PtCu5 (space group P-3m1), (10-10) surface, 4.5 Å film by PBEsol => work function 4.81 eV
InAlN$_{2}$ (space group P3m1, trigonal), neutral aluminum-on-indium antisite defect (AlIn) (site 2 of 4), 48-atom supercell, referenced to the pure elements by SCAN (remark: doubtful: it includes the strain energy of another functional's geometry) => ΔE$_{f}$ -3.37 eV